According to binary-encounter-Bethe (BEB) theory on G0W0 levels//ωB97X-D3(BJ), gaseous Mg(thd) (name: (2,2,6,6-tetramethyl-3,5-heptanedionato)magnesium) (remark: not checked against measurements) has an electron-impact ionisation rate coefficient for Maxwellian electrons at kT = 2 eV of 2e-15 m³/s, an electron-impact ionisation rate coefficient for Maxwellian electrons at kT = 3 eV of 1.1e-14 m³/s, an electron-impact ionisation rate coefficient for Maxwellian electrons at kT = 5 eV of 5.6e-14 m³/s and an electron-impact ionisation rate coefficient for Maxwellian electrons at kT = 10 eV of 2.6e-13 m³/s.
At the binary-encounter-Bethe (BEB) theory on G0W0 levels//ωB97X-D3(BJ) level, gaseous BMe3(OMe2) (name: (dimethyl ether)trimethylboron) (remark: not checked against measurements) shows an electron-impact ionisation rate coefficient for Maxwellian electrons at kT = 2 eV of 3.7e-16 m³/s, an electron-impact ionisation rate coefficient for Maxwellian electrons at kT = 3 eV of 3.4e-15 m³/s, an electron-impact ionisation rate coefficient for Maxwellian electrons at kT = 5 eV of 2.4e-14 m³/s and an electron-impact ionisation rate coefficient for Maxwellian electrons at kT = 10 eV of 1.4e-13 m³/s.
According to binary-encounter-Bethe (BEB) theory on G0W0 levels//ωB97X-D3(BJ), gaseous SiH2(NHtBu) (name: (tert-butylamido)dihydridosilicon) (remark: not checked against measurements) has an electron-impact ionisation rate coefficient for Maxwellian electrons at kT = 2 eV of 7e-16 m³/s, an electron-impact ionisation rate coefficient for Maxwellian electrons at kT = 3 eV of 4.6e-15 m³/s, an electron-impact ionisation rate coefficient for Maxwellian electrons at kT = 5 eV of 2.7e-14 m³/s and an electron-impact ionisation rate coefficient for Maxwellian electrons at kT = 10 eV of 1.3e-13 m³/s.
According to binary-encounter-Bethe (BEB) theory on G0W0 levels//ωB97X-D3(BJ), gaseous RuO(OH)2 (name: dihydroxooxoruthenium) (remark: not checked against measurements; a ground state's spin is unsure) has an electron-impact ionisation rate coefficient for Maxwellian electrons at kT = 2 eV of 2.2e-16 m³/s, an electron-impact ionisation rate coefficient for Maxwellian electrons at kT = 3 eV of 1.9e-15 m³/s, an electron-impact ionisation rate coefficient for Maxwellian electrons at kT = 5 eV of 1.3e-14 m³/s and an electron-impact ionisation rate coefficient for Maxwellian electrons at kT = 10 eV of 7e-14 m³/s.
According to binary-encounter-Bethe (BEB) theory on Hartree-Fock orbitals with an ωB97M-V threshold, gaseous MnH(CO)3 (name: tricarbonylhydridomanganese) (remark: not checked against measurements; a ground state's spin is unsure) has an electron-impact ionisation rate coefficient for Maxwellian electrons at kT = 2 eV of 4.4e-16 m³/s and an electron-impact ionisation rate coefficient for Maxwellian electrons at kT = 3 eV of 2.4e-15 m³/s.
At the binary-encounter-Bethe (BEB) theory on G0W0 levels//ωB97X-D3(BJ) level, gaseous MoO2Cl(NEtMe) (name: chloro(ethylmethylamido)dioxomolybdenum) (remark: not checked against measurements) shows an electron-impact ionisation rate coefficient for Maxwellian electrons at kT = 2 eV of 3.4e-16 m³/s, an electron-impact ionisation rate coefficient for Maxwellian electrons at kT = 3 eV of 3.2e-15 m³/s, an electron-impact ionisation rate coefficient for Maxwellian electrons at kT = 5 eV of 2.4e-14 m³/s and an electron-impact ionisation rate coefficient for Maxwellian electrons at kT = 10 eV of 1.4e-13 m³/s.
At the binary-encounter-Bethe (BEB) theory on G0W0 levels//ωB97X-D3(BJ) level, gaseous [CuI]2 (name: copper monoiodide dimer) (remark: not checked against measurements) shows an electron-impact ionisation rate coefficient for Maxwellian electrons at kT = 2 eV of 6.8e-16 m³/s, an electron-impact ionisation rate coefficient for Maxwellian electrons at kT = 3 eV of 4.7e-15 m³/s, an electron-impact ionisation rate coefficient for Maxwellian electrons at kT = 5 eV of 2.6e-14 m³/s and an electron-impact ionisation rate coefficient for Maxwellian electrons at kT = 10 eV of 1.2e-13 m³/s.
According to binary-encounter-Bethe (BEB) theory on G0W0 levels//ωB97X-D3(BJ), gaseous Si(NMe2)3(OH) (name: tris(dimethylamino)(hydroxy)silane) (remark: not checked against measurements) has an electron-impact ionisation rate coefficient for Maxwellian electrons at kT = 2 eV of 9.8e-16 m³/s, an electron-impact ionisation rate coefficient for Maxwellian electrons at kT = 3 eV of 6.8e-15 m³/s, an electron-impact ionisation rate coefficient for Maxwellian electrons at kT = 5 eV of 4.2e-14 m³/s and an electron-impact ionisation rate coefficient for Maxwellian electrons at kT = 10 eV of 2.1e-13 m³/s.
At the binary-encounter-Bethe (BEB) theory on G0W0 levels//ωB97X-D3(BJ) level, gaseous SiH2Br (name: bromosilyl radical) (remark: not checked against measurements) shows an electron-impact ionisation rate coefficient for Maxwellian electrons at kT = 2 eV of 3.4e-16 m³/s, an electron-impact ionisation rate coefficient for Maxwellian electrons at kT = 3 eV of 2.6e-15 m³/s, an electron-impact ionisation rate coefficient for Maxwellian electrons at kT = 5 eV of 1.6e-14 m³/s and an electron-impact ionisation rate coefficient for Maxwellian electrons at kT = 10 eV of 7.2e-14 m³/s.
According to binary-encounter-Bethe (BEB) theory on G0W0 levels//ωB97X-D3(BJ), gaseous Hf(NMe2)(OH)2 (name: (dimethylamido)dihydroxohafnium) (remark: not checked against measurements) has an electron-impact ionisation rate coefficient for Maxwellian electrons at kT = 2 eV of 1.6e-15 m³/s, an electron-impact ionisation rate coefficient for Maxwellian electrons at kT = 3 eV of 7.5e-15 m³/s, an electron-impact ionisation rate coefficient for Maxwellian electrons at kT = 5 eV of 3.4e-14 m³/s and an electron-impact ionisation rate coefficient for Maxwellian electrons at kT = 10 eV of 1.4e-13 m³/s.
According to binary-encounter-Bethe (BEB) theory on G0W0 levels//ωB97X-D3(BJ), gaseous GaCl(PH3) (name: chloro(phosphine)gallium) (remark: not checked against measurements) has an electron-impact ionisation rate coefficient for Maxwellian electrons at kT = 2 eV of 5.1e-16 m³/s, an electron-impact ionisation rate coefficient for Maxwellian electrons at kT = 3 eV of 3.8e-15 m³/s, an electron-impact ionisation rate coefficient for Maxwellian electrons at kT = 5 eV of 2.2e-14 m³/s and an electron-impact ionisation rate coefficient for Maxwellian electrons at kT = 10 eV of 1e-13 m³/s.
At the binary-encounter-Bethe (BEB) theory on G0W0 levels//ωB97X-D3(BJ) level, gaseous GeH3(OtBu) (name: (tert-butoxy)germane) (remark: not checked against measurements) shows an electron-impact ionisation rate coefficient for Maxwellian electrons at kT = 2 eV of 2.9e-16 m³/s, an electron-impact ionisation rate coefficient for Maxwellian electrons at kT = 3 eV of 2.8e-15 m³/s, an electron-impact ionisation rate coefficient for Maxwellian electrons at kT = 5 eV of 2.1e-14 m³/s and an electron-impact ionisation rate coefficient for Maxwellian electrons at kT = 10 eV of 1.2e-13 m³/s.
According to binary-encounter-Bethe (BEB) theory on G0W0 levels//ωB97X-D3(BJ), gaseous SnBrI2 (name: bromodiiodotin) (remark: not checked against measurements) has an electron-impact ionisation rate coefficient for Maxwellian electrons at kT = 2 eV of 1e-15 m³/s, an electron-impact ionisation rate coefficient for Maxwellian electrons at kT = 3 eV of 7.5e-15 m³/s, an electron-impact ionisation rate coefficient for Maxwellian electrons at kT = 5 eV of 4.2e-14 m³/s and an electron-impact ionisation rate coefficient for Maxwellian electrons at kT = 10 eV of 1.8e-13 m³/s.
At the binary-encounter-Bethe (BEB) theory on G0W0 levels//ωB97X-D3(BJ) level, gaseous CoCp(CNMe) (name: (cyclopentadienyl)(methyl isocyanide)cobalt) (remark: not checked against measurements) shows an electron-impact ionisation rate coefficient for Maxwellian electrons at kT = 2 eV of 1.6e-15 m³/s, an electron-impact ionisation rate coefficient for Maxwellian electrons at kT = 3 eV of 8.4e-15 m³/s, an electron-impact ionisation rate coefficient for Maxwellian electrons at kT = 5 eV of 4e-14 m³/s and an electron-impact ionisation rate coefficient for Maxwellian electrons at kT = 10 eV of 1.8e-13 m³/s.
At the binary-encounter-Bethe (BEB) theory on G0W0 levels//ωB97X-D3(BJ) level, gaseous W(CO)5(PH3) (name: pentacarbonyl(phosphine)tungsten) (remark: not checked against measurements) shows an electron-impact ionisation rate coefficient for Maxwellian electrons at kT = 2 eV of 1.4e-15 m³/s, an electron-impact ionisation rate coefficient for Maxwellian electrons at kT = 3 eV of 7.7e-15 m³/s, an electron-impact ionisation rate coefficient for Maxwellian electrons at kT = 5 eV of 3.9e-14 m³/s and an electron-impact ionisation rate coefficient for Maxwellian electrons at kT = 10 eV of 1.8e-13 m³/s.
According to binary-encounter-Bethe (BEB) theory on Hartree-Fock orbitals with an ωB97M-V threshold, gaseous VO(OiPr) (name: isopropoxooxovanadium) (remark: not checked against measurements; its ionization threshold is unsure) has an electron-impact ionisation rate coefficient for Maxwellian electrons at kT = 2 eV of 2.9e-16 m³/s.
According to binary-encounter-Bethe (BEB) theory on Hartree-Fock orbitals with an ωB97M-V threshold, gaseous Hf(OEt) (name: ethoxohafnium) (remark: not checked against measurements; its ionization threshold is unsure) has an electron-impact ionisation rate coefficient for Maxwellian electrons at kT = 2 eV of 3.1e-15 m³/s and an electron-impact ionisation rate coefficient for Maxwellian electrons at kT = 3 eV of 1.2e-14 m³/s.
At the binary-encounter-Bethe (BEB) theory on G0W0 levels//ωB97X-D3(BJ) level, gaseous Cu(OtBu) (name: (tert-butoxo)copper) (remark: not checked against measurements) shows an electron-impact ionisation rate coefficient for Maxwellian electrons at kT = 2 eV of 4.9e-16 m³/s, an electron-impact ionisation rate coefficient for Maxwellian electrons at kT = 3 eV of 3.7e-15 m³/s, an electron-impact ionisation rate coefficient for Maxwellian electrons at kT = 5 eV of 2.3e-14 m³/s and an electron-impact ionisation rate coefficient for Maxwellian electrons at kT = 10 eV of 1.2e-13 m³/s.
At the binary-encounter-Bethe (BEB) theory on G0W0 levels//ωB97X-D3(BJ) level, gaseous NEt3 (name: triethylamine) (remark: not checked against measurements) shows an electron-impact ionisation rate coefficient for Maxwellian electrons at kT = 2 eV of 4.9e-16 m³/s, an electron-impact ionisation rate coefficient for Maxwellian electrons at kT = 3 eV of 3.8e-15 m³/s, an electron-impact ionisation rate coefficient for Maxwellian electrons at kT = 5 eV of 2.5e-14 m³/s and an electron-impact ionisation rate coefficient for Maxwellian electrons at kT = 10 eV of 1.4e-13 m³/s.
According to binary-encounter-Bethe (BEB) theory on G0W0 levels//ωB97X-D3(BJ), gaseous CF3CH2CHF2 (name: 1,1,1,3,3-pentafluoropropane) (remark: not checked against measurements) has an electron-impact ionisation rate coefficient for Maxwellian electrons at kT = 2 eV of 2.8e-17 m³/s, an electron-impact ionisation rate coefficient for Maxwellian electrons at kT = 3 eV of 4.7e-16 m³/s, an electron-impact ionisation rate coefficient for Maxwellian electrons at kT = 5 eV of 5.5e-15 m³/s and an electron-impact ionisation rate coefficient for Maxwellian electrons at kT = 10 eV of 4.6e-14 m³/s.
At the binary-encounter-Bethe (BEB) theory on G0W0 levels//ωB97X-D3(BJ) level, gaseous YCl2(OtBu) (name: (tert-butoxo)dichloroyttrium) (remark: not checked against measurements) shows an electron-impact ionisation rate coefficient for Maxwellian electrons at kT = 2 eV of 4.9e-16 m³/s, an electron-impact ionisation rate coefficient for Maxwellian electrons at kT = 3 eV of 4.6e-15 m³/s, an electron-impact ionisation rate coefficient for Maxwellian electrons at kT = 5 eV of 3.2e-14 m³/s and an electron-impact ionisation rate coefficient for Maxwellian electrons at kT = 10 eV of 1.7e-13 m³/s.
At the binary-encounter-Bethe (BEB) theory on G0W0 levels//ωB97X-D3(BJ) level, gaseous P(OEt)2 (name: diethoxophosphorus) (remark: not checked against measurements) shows an electron-impact ionisation rate coefficient for Maxwellian electrons at kT = 2 eV of 5.4e-16 m³/s, an electron-impact ionisation rate coefficient for Maxwellian electrons at kT = 3 eV of 3.7e-15 m³/s, an electron-impact ionisation rate coefficient for Maxwellian electrons at kT = 5 eV of 2.3e-14 m³/s and an electron-impact ionisation rate coefficient for Maxwellian electrons at kT = 10 eV of 1.2e-13 m³/s.
According to binary-encounter-Bethe (BEB) theory on Hartree-Fock orbitals with an ωB97M-V threshold, gaseous As(OH)(OiPr)2 (name: hydroxydiisopropoxyarsine) (remark: not checked against measurements) has an electron-impact ionisation rate coefficient for Maxwellian electrons at kT = 2 eV of 2.8e-16 m³/s, an electron-impact ionisation rate coefficient for Maxwellian electrons at kT = 3 eV of 2.7e-15 m³/s, an electron-impact ionisation rate coefficient for Maxwellian electrons at kT = 5 eV of 2.2e-14 m³/s and an electron-impact ionisation rate coefficient for Maxwellian electrons at kT = 10 eV of 1.3e-13 m³/s.
At the binary-encounter-Bethe (BEB) theory on G0W0 levels//ωB97X-D3(BJ) level, gaseous W(CO)(NO) (name: carbonyl(nitrosyl)tungsten) (remark: not checked against measurements) shows an electron-impact ionisation rate coefficient for Maxwellian electrons at kT = 2 eV of 1.2e-15 m³/s, an electron-impact ionisation rate coefficient for Maxwellian electrons at kT = 3 eV of 6.4e-15 m³/s, an electron-impact ionisation rate coefficient for Maxwellian electrons at kT = 5 eV of 2.9e-14 m³/s and an electron-impact ionisation rate coefficient for Maxwellian electrons at kT = 10 eV of 1.1e-13 m³/s.
At the binary-encounter-Bethe (BEB) theory on G0W0 levels//ωB97X-D3(BJ) level, gaseous HfCp(NH2) (name: amido(cyclopentadienyl)hafnium) (remark: not checked against measurements; spin-contaminated) shows an electron-impact ionisation rate coefficient for Maxwellian electrons at kT = 2 eV of 3.1e-15 m³/s, an electron-impact ionisation rate coefficient for Maxwellian electrons at kT = 3 eV of 1.3e-14 m³/s, an electron-impact ionisation rate coefficient for Maxwellian electrons at kT = 5 eV of 5.3e-14 m³/s and an electron-impact ionisation rate coefficient for Maxwellian electrons at kT = 10 eV of 1.9e-13 m³/s.
According to binary-encounter-Bethe (BEB) theory on G0W0 levels//ωB97X-D3(BJ), gaseous SnMe3Ph (name: trimethyl(phenyl)tin) (remark: not checked against measurements) has an electron-impact ionisation rate coefficient for Maxwellian electrons at kT = 2 eV of 9.6e-16 m³/s, an electron-impact ionisation rate coefficient for Maxwellian electrons at kT = 3 eV of 7.1e-15 m³/s, an electron-impact ionisation rate coefficient for Maxwellian electrons at kT = 5 eV of 4.3e-14 m³/s and an electron-impact ionisation rate coefficient for Maxwellian electrons at kT = 10 eV of 2.1e-13 m³/s.
At the binary-encounter-Bethe (BEB) theory on G0W0 levels//ωB97X-D3(BJ) level, gaseous NbF2 (name: niobium difluoride) (remark: not checked against measurements) shows an electron-impact ionisation rate coefficient for Maxwellian electrons at kT = 2 eV of 4.1e-16 m³/s, an electron-impact ionisation rate coefficient for Maxwellian electrons at kT = 3 eV of 2.4e-15 m³/s, an electron-impact ionisation rate coefficient for Maxwellian electrons at kT = 5 eV of 1.2e-14 m³/s and an electron-impact ionisation rate coefficient for Maxwellian electrons at kT = 10 eV of 5.5e-14 m³/s.
At the binary-encounter-Bethe (BEB) theory on G0W0 levels//ωB97X-D3(BJ) level, gaseous RhO3 (name: rhodium trioxide) (remark: not checked against measurements; spin-contaminated) shows an electron-impact ionisation rate coefficient for Maxwellian electrons at kT = 2 eV of 9.4e-17 m³/s, an electron-impact ionisation rate coefficient for Maxwellian electrons at kT = 3 eV of 1e-15 m³/s, an electron-impact ionisation rate coefficient for Maxwellian electrons at kT = 5 eV of 8.3e-15 m³/s and an electron-impact ionisation rate coefficient for Maxwellian electrons at kT = 10 eV of 5.1e-14 m³/s.
At the binary-encounter-Bethe (BEB) theory on G0W0 levels//ωB97X-D3(BJ) level, gaseous Mo(OH)2 (name: dihydroxomolybdenum) (remark: not checked against measurements) shows an electron-impact ionisation rate coefficient for Maxwellian electrons at kT = 2 eV of 6.1e-16 m³/s, an electron-impact ionisation rate coefficient for Maxwellian electrons at kT = 3 eV of 3.7e-15 m³/s, an electron-impact ionisation rate coefficient for Maxwellian electrons at kT = 5 eV of 1.9e-14 m³/s and an electron-impact ionisation rate coefficient for Maxwellian electrons at kT = 10 eV of 8.1e-14 m³/s.
According to binary-encounter-Bethe (BEB) theory on Hartree-Fock orbitals with an ωB97M-V threshold, gaseous Se(OH)(OtBu) (name: (tert-butoxo)(hydroxo)selenium) (remark: not checked against measurements) has an electron-impact ionisation rate coefficient for Maxwellian electrons at kT = 2 eV of 4.5e-16 m³/s, an electron-impact ionisation rate coefficient for Maxwellian electrons at kT = 3 eV of 3.2e-15 m³/s, an electron-impact ionisation rate coefficient for Maxwellian electrons at kT = 5 eV of 2e-14 m³/s and an electron-impact ionisation rate coefficient for Maxwellian electrons at kT = 10 eV of 1.1e-13 m³/s.
According to binary-encounter-Bethe (BEB) theory on G0W0 levels//ωB97X-D3(BJ), gaseous Te(vinyl) (name: vinyltellurium) (remark: not checked against measurements) has an electron-impact ionisation rate coefficient for Maxwellian electrons at kT = 2 eV of 9.1e-16 m³/s, an electron-impact ionisation rate coefficient for Maxwellian electrons at kT = 3 eV of 5.2e-15 m³/s, an electron-impact ionisation rate coefficient for Maxwellian electrons at kT = 5 eV of 2.5e-14 m³/s and an electron-impact ionisation rate coefficient for Maxwellian electrons at kT = 10 eV of 1e-13 m³/s.
At the binary-encounter-Bethe (BEB) theory on G0W0 levels//ωB97X-D3(BJ) level, gaseous InCl2(OH) (name: dichloro(hydroxo)indium) (remark: not checked against measurements) shows an electron-impact ionisation rate coefficient for Maxwellian electrons at kT = 2 eV of 1.9e-16 m³/s, an electron-impact ionisation rate coefficient for Maxwellian electrons at kT = 3 eV of 2e-15 m³/s, an electron-impact ionisation rate coefficient for Maxwellian electrons at kT = 5 eV of 1.5e-14 m³/s and an electron-impact ionisation rate coefficient for Maxwellian electrons at kT = 10 eV of 8.1e-14 m³/s.